DFT results

NbSeTe (space group #187), As substituting for Se (site 1 of 2), 1 out of 12 | PBE+D3(BJ) | substitutional energy: 1.39 eV
ZrTiSe4, Sb substituting for Se (next to 2 Ti and 1 Zr) in a sheet, 1 in 24 | r2SCAN | substitutional energy: 2.43 eV
hexagonal close-packed magnesium, substitutional Li atom, 1 out of 36 | SCAN (remark: doubtful: it includes the strain energy of another functional's geometry) | substitutional energy: -0.12 eV
Mo₂WS₆ (space group #8), vanadium substituting for Mo (site 2 of 2), 1 out of 6 | MACE-MPA-0+D3(BJ) (machine-learned potential) | substitutional energy: 0.05 eV